DFT results

Formula	Space group	Method	ΔE$_f$ [eV per atom]
Ru$_2$VTa	P4/mmm	DFT (r2SCAN)	-0.29